Simulation summary

Compound	Space group	Theory	Remark	Result
P-3m1 Ni2In3(0001) on Fm-3m Pd(110), fit 4	-	r2SCAN+rVV10	-	ideal work of separation 3.97 J/m²; shortest nearest-neighbour distance across the interface 2.55 Å; work function difference (Ni₂In₃ minus Pd) -0.509 eV
tetragonal CdZnTe₂(100) [zincblende (110)] on top of orthorhombic MgB₇(011)	-	r2SCAN+rVV10	-	ideal work of separation 1.28 J/m²; shortest nearest-neighbour distance across the interface 2.10 Å; interface dipole Δ -0.656 eV
1L-HfNBr/1L-WSi₂N₄	-	HSE06 with r2SCAN's spin-orbit shift	-	calculated band gap of WSi₂N₄ 2.73 eV; calculated band gap of HfNBr 2.97 eV
cubic La₂Sn₂O₇(100) covered by cubic Pd(100)	-	r2SCAN+rVV10 with HSE06 band edges	this method failed a lab check: a barrier's change between two metals on one substrate	Φ_Bn 3.14 eV; Φ_Bp 1.30 eV
1L-HfSe₂/1L-PtSSe	-	r2SCAN+rVV10	-	binding energy between the layers 14.4 meV Å⁻²; vertical distance between the layers 3.46 Å; interface dipole Δ 0.0341 eV
cubic CaO(100) on top of orthorhombic BaBr₂(100)	-	r2SCAN+rVV10	-	ideal work of separation 0.260 J/m²; shortest nearest-neighbour distance across the interface 3.09 Å; interface dipole Δ 0.0743 eV
cubic ZrO₂(110) on top of cubic TiCoSb(110)	-	r2SCAN+rVV10	-	ideal work of separation 1.68 J/m²; shortest nearest-neighbour distance across the interface 1.90 Å; interface dipole Δ -1.59 eV
BiGa–a-Al₂O₃ interface	-	r2SCAN	a learned potential made the glass; this method failed a lab check: effective work function on HfO₂	EWF 4.16 eV
monoclinic PbTi₃O₇(001) covered by trigonal Sb₂Te(0001)	-	r2SCAN+rVV10 with HSE06 band edges	this method failed a lab check: a barrier's change between two metals on one substrate	Φ_Bn 0.807 eV; Φ_Bp 2.48 eV
monoclinic BiS₂(10-1) on top of tetragonal BaTiO₃(100)	-	r2SCAN+rVV10	-	ideal work of separation 0.878 J/m²; shortest nearest-neighbour distance across the interface 2.28 Å; interface dipole Δ 0.804 eV
NiGe contact to InAlAs₂(110)	-	r2SCAN with HSE06 band edges	this method failed a lab check: a barrier's change between two contacts on one III–V crystal; this method failed a lab check: a barrier's change between two nitrides or other such compounds on Si or Ge	Φ_Bn 0.520 eV; Φ_Bp 0.840 eV
cubic CoCr₂O₄(100)/tetragonal TmOI(001)	-	r2SCAN+rVV10 with HSE06 band edges	4f levels left out	valence band offset of CoCr₂O₄ with respect to TmOI -0.0206 eV; conduction band offset of CoCr₂O₄ with respect to TmOI -0.180 eV
Zn2PN3	Cmc21	r2SCAN+rVV10	-	net magnetic moment μ 0.0 μB per atom
tetragonal CuGaS₂(101) covered by hexagonal Be(0001)	-	r2SCAN+rVV10 with HSE06 band edges	this method failed a lab check: a barrier's change between two metals on one substrate	Φ_Bn 0.897 eV; Φ_Bp 1.29 eV
Mo(110)/ThO₂(111)	-	r2SCAN+rVV10	this method failed a lab check: a work of adhesion's change between two substrates	ideal work of separation 1.55 J/m²; adhesion energy W_ad (capped at twice the metal's surface energy) 1.55 J/m²; equilibrium wetting angle θ_eq 123 deg
rhombohedral CaSnO₃(0001)/tetragonal MgF₂(101)	-	r2SCAN+rVV10 with HSE06 band edges	-	valence band offset of CaSnO₃ with respect to MgF₂ 4.45 eV; conduction band offset of CaSnO₃ with respect to MgF₂ -0.374 eV
monoclinic BiO₂(100)/hexagonal AlN(11-20)	-	r2SCAN+rVV10 with HSE06 band edges	-	valence band offset of BiO₂ with respect to AlN -0.464 eV; conduction band offset of BiO₂ with respect to AlN -3.80 eV
cubic Nb₃Al₂C(100) on top of cubic Xe(100)	-	r2SCAN+rVV10	-	shortest nearest-neighbour distance across the interface 3.08 Å; interface dipole Δ 0.970 eV
Cmcm Sr2Ta2O7(010) on Fd-3m Si(110), fit 3	-	r2SCAN+rVV10	-	ideal work of separation 0.663 J/m²; shortest nearest-neighbour distance across the interface 1.73 Å; interface dipole Δ -2.31 eV
rhombohedral ZnTiO₃(0001) on top of tetragonal Ca₂ZnN₂(001)	-	r2SCAN+rVV10	-	ideal work of separation 1.51 J/m²; shortest nearest-neighbour distance across the interface 1.90 Å; interface dipole Δ 0.835 eV
Pm-3m TbZn(100) on Fm-3m TaN(100)	-	r2SCAN+rVV10	-	ideal work of separation 2.75 J/m²; shortest nearest-neighbour distance across the interface 2.39 Å; work function difference (TbZn minus TaN) 0.0452 eV
monoclinic As₂Te₃(100)/hexagonal ZnO(10-10)	-	r2SCAN+rVV10 with HSE06 band edges	-	valence band offset of As₂Te₃ with respect to ZnO 1.50 eV; conduction band offset of As₂Te₃ with respect to ZnO -0.358 eV
Sn₃Re–a-ZrO₂ interface	-	r2SCAN	a learned potential made the glass	vacuum work function of the separated metal slab 4.31 eV; unrelaxed work of separation 0.431 J/m²
orthorhombic V₂B₃(010) on top of orthorhombic AlGaN₂(010) [wurtzite (10-10)]	-	r2SCAN+rVV10	this method failed a lab check: work of separation	ideal work of separation 3.02 J/m²
NiAl(110)/TaN-terminated tungsten carbide-type TaN(10−11)	-	r2SCAN+rVV10	-	ideal work of separation 2.73 J/m²; adhesion energy W_ad (capped at twice the metal's surface energy) 2.73 J/m²; equilibrium wetting angle θ_eq 68.4 deg; interface distance d_int 2.17 Å
cubic Li(110) on top of tetragonal Ta₅Ge₃(110), lattice match 4	-	r2SCAN+rVV10	-	ideal work of separation 2.31 J/m²; shortest nearest-neighbour distance across the interface 2.43 Å; work function difference (Li minus Ta₅Ge₃) -1.58 eV
HfO₂(210) (Pca2₁)/orthorhombic AlGaN₂(100) [wurtzite (11-20)]	-	r2SCAN+rVV10 with HSE06 band edges	-	valence band offset of HfO₂ with respect to AlGaN₂ -1.32 eV; conduction band offset of HfO₂ with respect to AlGaN₂ 0.330 eV
C2/m Ta2Te3(20-1) on Fm-3m Cu(100), fit 3	-	r2SCAN+rVV10	-	ideal work of separation 1.14 J/m²; shortest nearest-neighbour distance across the interface 2.56 Å; work function difference (Ta₂Te₃ minus Cu) 0.0831 eV
I4/mcm SrS2(112) on Fd-3m Ge(100)	-	r2SCAN+rVV10 with HSE06 band edges	-	valence band offset of SrS₂ with respect to Ge -1.43 eV; conduction band offset of SrS₂ with respect to Ge 0.270 eV
rhombohedral MoS₂(0001) on top of rhombohedral MgCN₂(01-12)	-	r2SCAN+rVV10	-	ideal work of separation 0.329 J/m²; shortest nearest-neighbour distance across the interface 3.05 Å; interface dipole Δ 0.145 eV
cubic ZnTe(110)/cubic CaF₂(110)	-	r2SCAN+rVV10 with HSE06 band edges	-	valence band offset of ZnTe with respect to CaF₂ 5.30 eV; conduction band offset of ZnTe with respect to CaF₂ -2.16 eV
1L-ZrSeS/1L-SnSe	-	r2SCAN+rVV10	unreliable, as it has next to no gap	binding energy between the layers 18.5 meV Å⁻²; vertical distance between the layers 3.21 Å; interface dipole Δ 0.458 eV